At the PBEsol level, orthorhombic W2NbCN2 in Imm2 shows a bulk modulus K of 326 GPa.
At the PET-MAD-S 1.6 (machine-learned potential) level, orthorhombic Cs2Na2PoTe in Imma shows a bulk modulus K of 15 GPa.